DFT-HSE06 run on Ga2AlP2Sb(100) (Imm2), 8.0 Å thick film finished: CBM depth below vacuum = 3.90 eV
DFT-r2SCAN run on Li2EuGeS4(100) (I-42m), 16.2 Å thick film finished: ionisation energy = 4.54 eV